Compound; Space group; System; Method; Migration barrier for interstitial Cu along the easiest path [eV]
BeO4Rh2; Pnma, no. 62; ion: Cu, by: interstitial, directions: 1; r2SCAN (on a learned potential's structures, which DFT didn't relax again where its forces were small, with any size correction from that potential's own relaxations); 1.33
C6Zr7; R-3, no. 148; ion: Cu, by: interstitial, directions: 1; r2SCAN (on a learned potential's structures, which DFT didn't relax again where its forces were small, with any size correction from that potential's own relaxations); 4.22
Ba2IrO5; Pnma, no. 62; -; r2SCAN (on a learned potential's structures, which DFT didn't relax again where its forces were small, with any size correction from that potential's own relaxations); 0.9
aluminum vanadate; P-1, no. 2; -; r2SCAN (on a learned potential's structures, which DFT didn't relax again where its forces were small, with any size correction from that potential's own relaxations); 1.37